- MoSBr (space group F-43m): hybrid DFT (HSE06) calculated energy gap 1.79 eV